DFT results

Formula  Space group  Case  Functional  Remark  Result
tetragonal AuBiO2 (gold bismuth oxide)  P4mm, #99  -  PBE+D3(BJ)  -  mass density 11.78 g/cm^3; average distance from each atom to its closest neighbor 2.307 Å; unit-cell edge length a 4.035 Å
K2PdBr4  P4/mmm  on the lattice of K2PdCl4  DFT (PBEsol)  -  lowest q = 0 optical phonon frequency ν_opt (minus sign if imaginary) 66.80 cm⁻¹
rhombohedral FeAgC2O6  R-3, #148  -1% [0001] uniaxial strain  PBE0  not the ground state  computed E_g 3.09 eV
MgNi2Sn  Fm-3m  -  SevenNet-l3i5 (machine-learned potential)  -  E_f -0.29 eV/atom
monoclinic V3Mn3Sn2 intermetallic  Pm, #6  uniaxial [010] strain of +2%, laterally clamped  DFT (PBEsol)  doubtful  density of states within about 0.2 eV of the Fermi energy 0.799 states/eV per atom; spin polarisation near the Fermi level 8.02 %; largest single-site spin moment (m_max) 1.746 Bohr magnetons; E(ε) − E(0) 4.661 meV atom⁻¹; σ_uniaxial (tensile > 0) 5.237 GPa
monoclinic bismuth trichloride  C2/m, #12  in the unit cell of BiBr3  PBE+D3(BJ)  -  lowest q = 0 optical phonon frequency ν_opt (minus sign if imaginary) 36.49 cm⁻¹; mean electronic dielectric constant ε_∞ 3.502; zero-frequency electronic refractive index (directional average) 1.871
rhombohedral Al4C2Sn  R3m, #160  -  DFT (PBE)  -  cell volume per atom 15.8 Å3/atom
cubic Sr2TiSnO6 (strontium titanium tin oxide)  Fm-3m, #225  P = 1.5 GPa  DFT (PBE)  -  unit-cell edge length a 8.029 Å; mass density 5.619 g/cm^3; average distance from each atom to its closest neighbor 2.144 Å; shortest O–neighbor distance in the first coordination shell 1.959 Å; maximum first-shell bond length around oxygen 2.056 Å; dilatation ΔV/V -0.941 %